DFT-r2SCAN run on Cl segregated at the Σ5 (310)[001] symmetric tilt grain boundary in fcc Cu, preferred segregation site, areal solute density 1/0.81 nm⁻² finished: r_min(Cl–Cu) measured from the solute = 2.23 angstrom, Bader partial charge of the Cl impurity atom = -0.62 e, Cl solute Voronoi volume = 14.0 Å³